non-crystalline SiO2 with 4.1 surface OH groups per square nanometer, reaction O-[C6H15Si]* + MoO2Cl2 → O-MoOCl2(O[C6H15Si])* at a full inhibitor layer of butyl(dimethylamino)dimethylsilane (bound by SiMe2(nBu)(NMe2) + H* → SiC6H15* + C2H7N; 2.1 per nm²), lateral cell area 1.45 nm², under 10 Pa of gas; transition-state theory on HSE06-D3(BJ)//r2SCAN+rVV10 (remark: not checked against measurements; one patch of a glass that a learned potential made; the slab has a lower form; with estimated vibrations); log10 of the rate constant of the reaction from the adsorbed state in s⁻¹ (400 °C) -2.6
clean Mo(110) surface, reaction Hf(NMe2)4 → Hf(NMe2)3* + NMe2* (Hf(NMe2)4 = tetrakis(dimethylamido)hafnium), lateral cell area 1.12 nm², under 10 Pa of gas; transition-state theory on rev-vdW-DF2//r2SCAN+rVV10 (remark: this method missed its lab check on sticking probabilities; a higher saddle may lie on the way; with estimated vibrations); log10 of the rate constant of the reaction from the adsorbed state in s⁻¹ (250 °C) 8.2
hydroxylated monoclinic ZrO2(-111), with 4.5 bridging OH per nm², reaction [C2H3O2]* + MoCl5 → Cl* + [C2H3O2]MoCl4* at a full inhibitor layer of acetic acid (bound by AcOH + OH* → C2H3O2* + H2O; 4.5 per nm²), less one molecule per cell,, 1.33 nm² cell, gas at 10 Pa; transition-state theory on optB88-vdW//r2SCAN+rVV10 (remark: not checked against measurements; from a constrained structure, not a true saddle; the true top may be higher; with estimated vibrations); log10 of the rate constant of the reaction from the adsorbed state in s⁻¹ (400 °C) 12.4
2×1 reconstruction of the Si0.5Ge0.5 (100) surface terminated with one hydrogen per dimerized atom, reaction SiH4 → SiH3* + H* (opening one of the surface's Si-Ge bonds), lateral cell area 1.22 nm², under 10 Pa of gas; transition-state theory on optB88-vdW//r2SCAN+rVV10 (remark: r2SCAN+rVV10 missed its lab check on sticking probabilities; one random arrangement of the alloy; with estimated vibrations); log10 of the rate constant of the reaction from the adsorbed state in s⁻¹ (250 °C) -6.1
non-crystalline Al2O3 with 7.2 surface OH groups per square nanometer, reaction [C5HF6O2]* + MoCl5 → Cl* + [C5HF6O2]MoCl4* at a full inhibitor layer of hexafluoroacetylacetone (enol) (bound by Hhfac + OH* → C5HO2F6* + H2O; 2.7 per nm²), lateral cell area 1.11 nm², under 10 Pa of gas; transition-state theory on HSE06-D3(BJ)//r2SCAN+rVV10 (remark: not checked against measurements; from a constrained structure, not a true saddle; one patch of a glass that a learned potential made; the slab has a lower form; with estimated vibrations); log10 of the rate constant of the reaction from the adsorbed state in s⁻¹ (400 °C) -20.0
a-Si3N4 surface bearing 4.3 NH2 groups and 4.3 NH groups per nm², reaction [C5H7O2]* + Ru(EtCp)2 → EtCp* + [C5H7O2]Ru(EtCp) (Ru(EtCp)2 = bis(ethylcyclopentadienyl)ruthenium) at a full inhibitor layer of acetylacetone (enol) (bound by Hacac + NH2* → C5H7O2* + NH3; 3.4 per nm²), lateral cell area 1.16 nm², under 10 Pa of gas; transition-state theory on rev-vdW-DF2//r2SCAN+rVV10 (remark: not checked against measurements; from a constrained structure, not a true saddle; its edge-sharing tetrahedra may be unusually reactive; one patch of a glass that a learned potential made; the slab has a lower form; with estimated vibrations); log10 of the rate constant of the reaction from the adsorbed state in s⁻¹ (250 °C) -59.8
amorphous MoO3 with an OH density of 4.1 nm⁻², as a model of native Mo oxide, reaction butanal → C4H7O* + H* (by C-H scission), lateral cell area 1.46 nm², under 10 Pa of gas; transition-state theory on HSE06-D3(BJ)//r2SCAN+rVV10 (remark: r2SCAN+rVV10 missed its lab check on sticking probabilities; from a constrained structure, not a true saddle; its electronic state is in doubt; one patch of a glass that a learned potential made; with estimated vibrations); log10 of the rate constant of the reaction from the adsorbed state in s⁻¹ (250 °C) -9.8
clean Cu(111) surface, reaction SiMe2(nBu)(NMe2) → SiMe2(nBu)* + NMe2* (SiMe2(nBu)(NMe2) = butyl(dimethylamino)dimethylsilane), lateral cell area 1.48 nm², under 10 Pa of gas; transition-state theory on rev-vdW-DF2//r2SCAN+rVV10 (remark: this method missed its lab check on sticking probabilities; with estimated vibrations); log10 of the rate constant of the reaction from the adsorbed state in s⁻¹ (250 °C) -5.1
non-crystalline TiO2 with 4.1 surface OH groups per square nanometer, reaction [C2H3O2]* + MoCl5 → Cl* + [C2H3O2]MoCl4* at a full inhibitor layer of acetic acid (bound by AcOH + OH* → C2H3O2* + H2O; 4.1 per nm²), less one molecule per cell,, lateral cell area 1.46 nm², under 10 Pa of gas; transition-state theory on optB88-vdW//r2SCAN+rVV10 (remark: not checked against measurements; an unconfirmed saddle; one patch of a glass that a learned potential made; other bonds change too; with estimated vibrations); log10 of the rate constant of the reaction from the adsorbed state in s⁻¹ (400 °C) 5.6
clean Ru(0001) surface, reaction [C4H7O]* + Hf(NEtMe)4 → NEtMe* + [C4H7O]Hf(NEtMe)3* (Hf(NEtMe)4 = tetrakis(ethylmethylamido)hafnium) at a full inhibitor layer of butanal (bound by butanal → C4H7O* + ½ H2; 3.8 per nm²), less one molecule per cell,, lateral cell area 1.57 nm², under 10 Pa of gas; transition-state theory on rev-vdW-DF2//r2SCAN+rVV10 (remark: not checked against measurements; with estimated vibrations); log10 of the rate constant of the reaction from the adsorbed state in s⁻¹ (250 °C) -0.5
non-crystalline HfO2 with 6.7 surface OH groups per square nanometer, reaction O-H* + Hf(NMe2)4 → O-Hf(NMe2)3* + HNMe2 (Hf(NMe2)4 = tetrakis(dimethylamido)hafnium) at a full inhibitor layer of aniline (bound by aniline + OH* → C6H6N* + H2O; 4.2 per nm²), lateral cell area 1.19 nm², under 10 Pa of gas; transition-state theory on HSE06-D3(BJ)//r2SCAN+rVV10 (remark: not checked against measurements; a surface atom is drawn up, over an unknown barrier; an unconfirmed saddle; one patch of a glass that a learned potential made; with estimated vibrations); log10 of the rate constant of the reaction from the adsorbed state in s⁻¹ (250 °C) -15.6
amorphous WO3 slab with a surface OH density of 4.1 per nm², modeling the native oxide on tungsten, reaction [C2H3O2]* + MoO2Cl2 → Cl* + [C2H3O2]MoO2Cl at a full inhibitor layer of acetic acid (bound by AcOH + OH* → C2H3O2* + H2O; 3.4 per nm²), lateral cell area 1.46 nm², under 10 Pa of gas; transition-state theory on optB88-vdW//r2SCAN+rVV10 (remark: not checked against measurements; one patch of a glass that a learned potential made; with estimated vibrations); log10 of the rate constant of the reaction from the adsorbed state in s⁻¹ (400 °C) -3.2
pristine (100) surface of TiN, reaction Mo(cht)(CO)3 → MoC10H8O3* (in which its C bonds to the surface's N; Mo(cht)(CO)3 = tricarbonyl(cycloheptatriene)molybdenum), lateral cell area 1.16 nm², under 10 Pa of gas; transition-state theory on optB88-vdW//r2SCAN+rVV10 (remark: r2SCAN+rVV10 missed its lab check on sticking probabilities; the adsorbed molecule has a nearly broken bond; with estimated vibrations); log10 of the rate constant of the reaction from the adsorbed state in s⁻¹ (250 °C) -0.1
amorphous Si2N2O surface terminated with 1.7 NH2, 3.4 OH and 3.4 NH groups per nm², reaction O-H* + HfCl4 → O-HfCl3* + HCl at a full inhibitor layer of (dimethylamino)trimethylsilane (bound by SiMe3(NMe2) + H* → SiC3H9* + C2H7N; 2.5 per nm²), lateral cell area 1.18 nm², under 10 Pa of gas; transition-state theory on rev-vdW-DF2//r2SCAN+rVV10 (remark: not checked against measurements; from a constrained structure, not a true saddle; its edge-sharing tetrahedra may be unusually reactive; one patch of a glass that a learned potential made; the slab has a lower form; with estimated vibrations); log10 of the rate constant of the reaction from the adsorbed state in s⁻¹ (250 °C) -8.0
Ge(100)-(2×1):H with one H per dimer atom, reaction SiH4 → SiH3* + H*, lateral cell area 1.28 nm², under 10 Pa of gas; transition-state theory on optB88-vdW//r2SCAN+rVV10 (remark: r2SCAN+rVV10 missed its lab check on sticking probabilities; with estimated vibrations); log10 of the rate constant of the reaction from the adsorbed state in s⁻¹ (250 °C) -3.0
bare W(110), reaction [C5H7O2]* + Zr(NMe2)4 → NMe2* + [C5H7O2]Zr(NMe2)3* (Zr(NMe2)4 = tetrakis(dimethylamido)zirconium) at a full inhibitor layer of acetylacetone (enol) (bound by Hacac → C5H7O2* + ½ H2; 2.7 per nm²), 1.48 nm² cell, gas at 10 Pa; transition-state theory on rev-vdW-DF2//r2SCAN+rVV10 (remark: not checked against measurements; a higher saddle may lie on the way; with estimated vibrations); log10 of the rate constant of the reaction from the adsorbed state in s⁻¹ (250 °C) -20.4
Cu2O(100) with 5.6 bridging OH per nm² (a model of copper's native oxide), reaction [C2H5O]* + Ru(EtCp)2 → EtCp* + [C2H5O]Ru(EtCp) (Ru(EtCp)2 = bis(ethylcyclopentadienyl)ruthenium) at a full inhibitor layer of ethanol (bound by EtOH + OH* → C2H5O* + H2O; 5.6 per nm²), less one molecule per cell,, 1.43 nm² cell, gas at 10 Pa; transition-state theory on rev-vdW-DF2//r2SCAN+rVV10 (remark: not checked against measurements; from a constrained structure, not a true saddle; with estimated vibrations); log10 of the rate constant of the reaction from the adsorbed state in s⁻¹ (250 °C) -31.8